Calculated properties

Within HSE06@PBE, the (010) face of orthorhombic In$_{3}$P$_{2}$As [Imm2, #44] (18.9 Å slab) is found to have an electron affinity of 4.19 eV.
Within DFT-HSE06, the (010) face of orthorhombic In$_{2}$AlAs$_{2}$Sb [Imm2, #44] (6.5 Å slab) is found to have an electron affinity of 4.57 eV.
The (100) face of monoclinic GaAlO$_{3}$ [C2/m, #12] (17.7 Å slab) was studied in DFT-PBEsol, where its electron affinity equals 3.89 eV.
The (10-10) surface of wurtzite MgTe [P63mc] (11.9 Å film) was studied in DFT (LDA), where its electron affinity equals 3.82 eV.
The (11$\bar{2}$0) face of trigonal MgZnO$_{2}$ [P3m1, #156] (9.8 Å slab) was studied in HSE06@PBE, where its electron affinity equals 3.37 eV.
Within PBEsol+D3(BJ), the (111) face of cubic strontium fluoride (13.5 Å slab) is found to have an electron affinity of 1.39 eV.
Within PBE+D3(BJ), the (11$\bar{2}$0) face of rhombohedral GaAlNP [R3m, #160] (7.1 Å slab) is found to have an electron affinity of 4.42 eV.
The (11$\bar{2}$0) face of trigonal InScN$_{2}$ [P3m1, #156] (7.1 Å slab) was studied in DFT-HSE06, where its electron affinity equals 2.89 eV.
Within PBE0@PBE, the (010) face of orthorhombic SnS (tin(II) sulfide) [Pnma, #62] (6.0 Å slab) is found to have an electron affinity of 3.79 eV. In experiments on SnS (Pnma), the electron affinity is 3.65 eV (single crystal, 300 K, XPS and IPES).
Within HSE03, the (100) surface of HfTiO4 [I-4m2] (7.8 Å film) is found to have an electron affinity of 3.51 eV.
Within DFT-PBEsol, the (11$\bar{2}$0) face of rhombohedral MgZnTe$_{2}$ [R3m, #160] (6.6 Å slab) is found to have an electron affinity of 3.65 eV.
Within DFT-PBE, the (010) face of orthorhombic Ta$_{2}$O$_{5}$ (tantala) [Cmmm, #65] (13.0 Å slab) is found to have an electron affinity of 4.48 eV. As measured, Ta2O5 (phase not stated) has an electron affinity of 3.3 eV.